First-principles data

According to r2SCAN meta-GGA, HfCoNiAl [F-43m] has a L* value of 78, a CIE 1976 a* coordinate of -5, a CIELAB b* of 17 and a C*_ab of 18. According to r2SCAN meta-GGA, tetragonal scandium tin nitride Sc10Sn4N3 [I4/mmm, no. 139] has a L* value of 70, a CIE 1976 a* coordinate of 0.00, a CIELAB b* of 3 and a C*_ab of 3. According to r2SCAN meta-GGA, orthorhombic Mg-Ni-Al compound MgNi5Al6 [Cmmm, no. 65] has a L* value of 77, a CIE 1976 a* coordinate of -1, a CIELAB b* of -2 and a C*_ab of 2. At the r2SCAN meta-GGA level, orthorhombic yttrium gallium germanide Y3Ga3Ge2 [Cmcm, no. 63] shows a L* value of 76, a CIE 1976 a* coordinate of 1, a CIELAB b* of 1 and a C*_ab of 1.